We ran r2SCAN on Nb2Co3Ir3 (space group P-6m2) and found that its Ir quadrupolar coupling constant CQ (absolute value) is 192 MHz and its highest-frequency Ir NQR line is 95.8 MHz. We ran r²SCAN with HSE06 band edges on C on O's site in Sc2(SeO3)3 (space group P63/m) (site 12i at 0.17 0.75 0.58) (remark: further charges may be stable) and found that its (2−/1−) double acceptor level below the conduction band is 1.68 eV. We ran r2SCAN on CaAg2IrF8 (space group P2/m) and found that its electric field gradient Vzz at Ir is -7.50 ×10²¹ V/m², its ηQ(Ir) is 0.97, its Ir quadrupolar coupling constant CQ (absolute value) is 148 MHz and its highest-frequency Ir NQR line is 84.8 MHz. We ran r²SCAN with HSE06 band edges on a C atom occupying an O lattice site in Ti3W(PO4)6 (space group R3) (9b lattice site, (x, y, z) = (0.18, 0.72, 0.83), growth limit where this defect forms most easily) (remark: further charges may be stable) and found that its charge-state +4 formation energy (EF at the VB maximum) is -2.56 eV and its charge-state +3 formation energy (EF at the VB maximum) is -1.16 eV. When hexagonal Ti2GaN(0001) grown on hafnium oxide (010) [Pbca] is calculated with r²SCAN+rVV10, the interface dipole potential step ΔV is 0.69 eV. When gold-197 Mössbauer spectra of Ag4AuSe2 (space group Cc) is calculated with r2SCAN, the Au quadrupole splitting is -2.44 mm/s, the electric field gradient Vzz at Au is -23.0 ×10²¹ V/m² and the ηQ(Au) is 0.12. We ran HSE06 on an Ag atom occupying a Si site in a-Si40N40O20 (site average) (remark: this method missed its lab check in oxides; a learned potential made the glass; only 3 of 6 sites gave a value) and found that its ε_vert(-1→-2) − E_VBM is 3.08 eV, its energy separation from the vertical -1 → -2 level up to the conduction band edge is 1.46 eV, its ε_vert(-2→-1) − E_VBM is 1.53 eV and its energy separation from the vertical -2 → -1 level up to the conduction band edge is 3.17 eV. When iridium-193 Mössbauer spectra of Mg4IrSn (space group P-1) is calculated with r2SCAN, the Ir quadrupole splitting is -4.96 mm/s, the electric field gradient Vzz at Ir is -29.7 ×10²¹ V/m² and the ηQ(Ir) is 0.72. When La6PdZn (space group I4/mmm) is calculated with r2SCAN, the electric field gradient Vzz at Pd is -1.85 ×10²¹ V/m², the ηQ(Pd) is 0.00, the Pd quadrupolar coupling constant CQ (absolute value) is 29.5 MHz, the highest-frequency Pd NQR line is 8.84 MHz, the electric field gradient Vzz at Zn is -2.75 ×10²¹ V/m² and the Zn quadrupolar coupling constant CQ (absolute value) is 8.11 MHz. We ran r²SCAN + spin-orbit coupling on Co3Si (space group I4/mcm) and found that its magnetocrystalline anisotropy K is 0.33 MJ/m³, its E_MAE is 0.029 meV per magnetic atom, its magnetic anisotropy field HK is 3.1 T, its hardness parameter κ is 2.38 and its BH_max limit is 15 kJ/m³. We ran r2SCAN on YCr2C2 (space group Fddd) (remark: With all its spins parallel, the crystal lies 48 meV per spin above this order in r2SCAN, which is far more than in the model. So its spins don't follow the model, and none of these values can be relied on) and found that its Weiss temperature θW is 629 K. When cubic germanium(100) grown on tetragonal magnesium germanium phosphide (001) is calculated with r²SCAN+rVV10, the work of separation W_sep is 1.32 J m-2 and the interfacial dipole shift is 0.02 eV. When Ba5Ge2Bi (space group I4/mcm) is calculated with r2SCAN, the energy above the convex hull is 5 meV/atom, the cohesive energy of the solid is 3.36 eV atom⁻¹, the density is 5.37 g/cm3 and the DFT+SOC formation energy is -0.825 eV atom⁻¹. When the Zr self-interstitial in o-zirconium(IV) nitride (equilibrated with the crystal's decomposition phases) is calculated with r²SCAN with HSE06 band edges, the charge-state +4 formation energy (EF at the VB maximum) is -0.57 eV. When SrCo4B4 (space group P42/n) is calculated with r²SCAN + spin-orbit coupling, the magnetocrystalline anisotropy K is -0.064 MJ/m³ and the E_MAE is -0.0094 meV per magnetic atom. When HgZn2Te3 (space group Cc) is calculated with r²SCAN+rVV10, the Te rms displacement from equilibrium along a, ⟨u_a²⟩^(1/2), at 298 K is 0.117 Å, the Te rms displacement from equilibrium along b, ⟨u_b²⟩^(1/2), at 298 K is 0.116 Å and the 298 K rms displacement ⟨u_c²⟩^(1/2) of tellurium atoms is 0.118 Å.